K3NpSn2S6 [C2/m], 237Np Mössbauer spectrum / r²SCAN+rVV10 / Np Mössbauer shift δ (w.r.t. NpAl2) -5 mm/s
Mg14CoFeO16 [P4/mmm] / r²SCAN+U / pressure derivative of the band gap -7.1 meV/GPa / computed volume deformation potential of the band gap aV 1.21 eV / d(log moment)/d(log volume) 0.04 / bulk modulus of elasticity 169 GPa
MgZr3N [Pmmm] / r²SCAN / elastic stiffness constant C11 210 GPa / elastic stiffness constant C12 58.2 GPa / elastic stiffness constant C13 39.0 GPa / elastic stiffness constant C22 224 GPa / elastic stiffness constant C23 66.5 GPa / elastic stiffness constant C33 169 GPa
Au(O2)Cl [C2/c] / HSE06 / computed band gap 0.93 eV
La6Pd2N [P21/c] / r²SCAN / La 5d PDOS at EF (states/eV/La atom) 1.00 / La 4f PDOS at EF (states/eV/La atom) 0.089 / Pd 4d PDOS at EF (states/eV/Pd atom) 0.14 / N 2p PDOS at EF (states/eV/N atom) 0.094
Mg3RhGa3 [C2/m] / r²SCAN / elastic stiffness constant C46 2.4 GPa
MoCoRh2 [Cmcm] / r²SCAN / elastic stiffness constant C11 493 GPa / elastic stiffness constant C12 150 GPa / elastic stiffness constant C13 133 GPa / elastic stiffness constant C22 432 GPa / elastic stiffness constant C23 188 GPa / elastic stiffness constant C33 469 GPa
Fe6AlSi [P4/mmm] / r²SCAN (remark: elastically unstable) / theoretical density 6.90 g cm⁻³
La6Au2C [P21/c] / r²SCAN / electronic density of states N(EF) with SO coupling 0.88 per eV per atom
Ag3CrS4 [Pmn21] / r²SCAN / chromium electric field gradient (Vzz) -0.33 ×10²¹ V/m² / EFG asymmetry (Cr) 0.57 / absolute value of eQV_zz/h at the chromium nucleus 1.21 MHz / highest nuclear quadrupole resonance frequency of chromium 0.638 MHz
Mg2RhB6 [Pbam] / r²SCAN / volume-normalized absorption cross section of a small nanosphere in water (400–700 nm) 10 μm²/μm³ / volume-normalized absorption cross section of a small nanosphere in water (700–1350 nm) 2.4 μm²/μm³
CaZrMn4Si4 [P4/mmm] / r²SCAN / total magnetic moment per atom 0.00 μ_B/atom